Formula	Symmetry	Case	Functional	Result
thortveitite-type Mg2As2O7	C2/m	-	HSE06@PBE	calculated smallest direct gap 4.928 eV
Si3N4	-	(0001) film, about 7 Å thick	SCAN	ionization energy 5.95 eV
Mg2Hg2STe3	Pmm2	-	DFT (PBEsol)	lattice constant a 4.490 Å; lattice constant b 9.034 Å; lattice constant c 6.147 Å; density 5.758 g/cm³; mean distance to the nearest neighbour 2.642 Å; mean distance from Hg to its 4 nearest neighbours 2.761 Å
BiInSe2Te	R3m	free-standing 2D crystal, thickness 1 layer	PBE+D3(BJ)	electron affinity 4.83 eV